DFT results

With r²SCAN+rVV10 shifted to the HSE06 gap, we obtain for C9H14N2O2S2 [P-1] an onset of direct absorption at 1 per μm of 4.00 eV, a calculated onset above band gap of 0.40 eV, an onset of direct absorption at 10 per μm of 4.39 eV, a direct absorption at 589 nm of 0.00 per μm and an efficiency of an ideal solar cell 0.5 μm thick by direct absorption of 0.1 %. Calculations on NaAlGe [P4/nmm] with r²SCAN yield a formation energy of -0.26 eV per atom. Calculations on HfSnO4 [I-4m2] with r²SCAN yield an electron mass (in the ab plane) of 0.43 m_e and an electron mass (along c) of 0.50 m_e. Calculations on CuTeF6 [P-1] with r²SCAN yield an elastic constant (C44) of 24.7 GPa, an elastic constant (C55) of 29.6 GPa, an elastic constant (C66) of 18.8 GPa, an elastic constant (C14) of 12.7 GPa, an elastic constant (C15) of 4.3 GPa and an elastic constant (C16) of 3.4 GPa. With r²SCAN, we obtain for Ba6RhAu [P-31c] a volume of 50.6 Å³ per atom. With r²SCAN, we obtain for TiTaMn [Imma] an interband ε2 (0.5 eV) of 45, an interband ε2 (0.75 eV) of 44, an interband ε2 (1 eV) of 44, an interband ε2 (1.25 eV) of 39, an interband ε2 (1.5 eV) of 37 and an interband ε2 (2 eV) of 29. Calculations on C32H34B2N4O4 [P-1] with r²SCAN+rVV10 yield a hole mass (at 3° from c) of 3.4 m_e and a hole mass (at 16° from a) of 14 m_e. Calculations on Rh2GaSn [P4/mmm] with r²SCAN yield an electrons per atom (filled shells, Rh 4d) of 8.5, a band centre from the Fermi level (filled shells, Rh 4d) of -2.90 eV, an electrons per atom (filled shells, Ga 4s) of 1.0, a band centre from the Fermi level (filled shells, Ga 4s) of -7.84 eV, an electrons per atom (filled shells, Ga 4p) of 2.0 and a band centre from the Fermi level (filled shells, Ga 4p) of -4.59 eV.